formula & system & method & result \\
\hline
gas-phase oxidative addition Ru(acac)2(CO) + NH3 → RuH(acac)2(NH2)(CO) & acac: acetylacetonate & ωB97X-D3(BJ) & Hirshfeld charge on the Ru in the first reactant 0.49 e; N-H distance (reacting bond in the second reactant) 1.01 Å; N-H Mayer bond order (reacting bond in the second reactant) 1.00; Hirshfeld charge on the N in the second reactant -0.33 e \\
formation of RuH(SiHCl2)(CO)4 from Ru(CO)4 and SiH2Cl2 by gas-phase oxidative addition & - & ωB97X-D3(BJ) & Hirshfeld charge on the Ru in the first reactant 0.13 e; Si-H distance (reacting bond in the second reactant) 1.47 Å; Si-H Mayer bond order (reacting bond in the second reactant) 0.94; Hirshfeld charge on the Si in the second reactant 0.35 e \\
addition reaction RuO4 + Si2H6 → RuO2(SiH3O)2 in the gas phase & - & ωB97X-D3(BJ) & Hirshfeld charge on the Ru in the first reactant 1.07 e; Si-Si distance (reacting bond in the second reactant) 2.33 Å; Si-Si Mayer bond order (reacting bond in the second reactant) 0.95; Hirshfeld charge on the Si at the reaction site in the second reactant 0.2 e \\
gas-phase oxygen transfer Ru(C2H5)Cp(CO) + N2O → RuO(C2H5)Cp(CO) + N2 & - & ωB97X-D3(BJ) & Hirshfeld charge on the Ru in the first reactant 0.29 e; N-O distance (reacting bond in the second reactant) 1.18 Å; N-O Mayer bond order (reacting bond in the second reactant) 1.74; Hirshfeld charge on the N at the reaction site in the second reactant 0.22 e \\
formation of RuH(CH2CHCHCH2)(SiHCl2)(CO)2 from Ru(CH2CHCHCH2)(CO)2 and SiH2Cl2 by gas-phase oxidative addition & - & ωB97X-D3(BJ) & Hirshfeld charge on the Ru in the first reactant 0.31 e; Si-H distance (reacting bond in the second reactant) 1.47 Å; Si-H Mayer bond order (reacting bond in the second reactant) 0.94; Hirshfeld charge on the Si in the second reactant 0.35 e \\
gas-phase reaction Ru(tmm)(CO)2 + Si(NH2)(OSiH3)3 → RuH(NHSi(OSiH3)3)(tmm)(CO)2 & second reactant: a molecular model of an amino group on oxide; surface modeled: silicon oxynitride; tmm: trimethylenemethane & ωB97X-D3(BJ) & Hirshfeld charge on the Ru in the first reactant 0.34 e; H-N distance (reacting bond in the second reactant) 1.01 Å; H-N Mayer bond order (reacting bond in the second reactant) 0.93 \\
the gas-phase oxidative addition Ru(cymene) + HCl → RuH(cymene)Cl & cymene: p-cymene & ωB97X-V & Hirshfeld charge on the Ru in the first reactant 0.19 e \\
gas-phase oxidative addition Ru(PhEt) + SiH2Cl2 → RuH(SiHCl2)(PhEt) & PhEt: ethylbenzene & ωB97X-V & Hirshfeld charge on the Ru in the first reactant 0.20 e \\